DFT results

We ran RPBE on the Σ5 (310)[001] symmetric tilt CSL boundary in L1₂ Al3Sc with Sc substituted by Mg (solute concentration at the boundary of 1 atom/1.06 nm²) (remark: not checked against measurements) and found that its segregation energy at the most stable site, relative to a substitutional site in bulk Al3Sc (negative = favorable segregation) is -0.92 eV. We ran DFT (r2SCAN) on substitutional Cl on a Sc site at the metastable Al3Sc(111)/N-terminated wurtzite AlN(000-1) coincidence interface (one impurity atom per 1.16 nm², near-coincidence match of 4:13 surface cells, in-plane rotation 13.9°, misfit accommodated by straining AlN 3.2% and 3.2%) (remark: not checked against measurements; an idealized interface, with no sites tried inside the AlN; the clean interface may be only metastable; the solute relaxes over 1 Å off that site) and found that its segregation energy at the most stable site, relative to a substitutional site in bulk Al3Sc (negative = favorable segregation) is -3.82 eV.